First-principles data

| Crystal | Symmetry | System | Theory | Remark | Result |
|---|---|---|---|---|---|
| ilmenite-type manganese metastannate | - | Cr$_\text{Sn}$, 1 in every 8 substituted | GGA-PBE | - | substitutional energy -0.81 eV |
| Pd$_{2}$GeSi | #51 | (100) slab, d$_{slab}$ = 4.9 Å | GGA-PBE | - | DOS near E$_{F}$ (about ±0.2 eV) 0.205 states/eV per atom |
| hafnium ditelluride | #164 | Bi$_\text{Hf}$, 1 in every 9 substituted | PBE+D3(BJ) | - | substitutional energy 2.54 eV |
| K$_{4}$ZnP$_{2}$ (potassium zinc phosphide) | #166 | (11$\bar{2}$0) slab, d$_{slab}$ = 5.6 Å | r²SCAN | - | CBM depth below vacuum 1.18 eV |
| PZT 50/50 | #38 | (010) slab, d$_{slab}$ = 4.0 Å | GGA-PBE | - | computed electronic band gap 1.50 eV |
| Pb$_{2}$SSe | #123 | (110) slab, d$_{slab}$ = 6.0 Å | HSE06@PBE | - | VBM depth below vacuum 4.63 eV |
| TiNiSi4 | R-3m | neutral Ni vacancy, 24-atom cell | LDA | - | DOS near E$_{F}$ (about ±0.4 eV) 0.397 states/eV per atom |
| Ge5S2Te3 | Cm | - | rSCAN | - | computed electronic band gap 0.56 eV |
| PbZnS2 | Cm | (010) surface, 3.7 Å film | HSE06@PBE | - | VBM depth below vacuum 6.21 eV |
| Sc2InGaAl4O12 | P1 | - | GGA-PBEsol | - | electron effective mass m* 0.38 m_e |
| rock-salt hafnium nitride | - | (001) slab, d$_{slab}$ = 6.8 Å | PET-OMAD-S (machine-learned potential) | - | surface energy σ 1.40 J m⁻² |
| HfTiS$_{2}$Se$_{2}$ | #156 | P$_\text{S}$ (next to 3 Hf), 1 in every 8 substituted | rVV10 | - | cell parameter a 3.628 Å; lattice parameter c 11.79 Å; mean distance between the dopant and its 3 nearest neighbours 2.554 Å; per-atom volume change ΔV/V$_{0}$ -1.502 % |
| Al$_{4}$MgZnO$_{8}$ (aluminum magnesium zinc oxide) | #216 | - | GGA-PBE | doubtful | hole conductivity effective mass (directional harmonic mean) 1.066 m_e |
| Ga2SeS | P3m1 | sheet, 1 layer | PET-MAD-S 1.6+D3(BJ) (machine-learned potential) | - | cleavage energy 0.30 J m⁻² |
| TaAsBr | #160 | isolated sheet, 3-layer stack | PBE+D3(BJ) | doubtful | workfunction 3.87 eV |
| CdSnGe$_{2}$Te$_{2}$ | #160 | isolated sheet, 2-layer stack | PBE+D3(BJ) | - | DOS near E$_{F}$ (about ±0.2 eV) 0.352 states/eV per atom |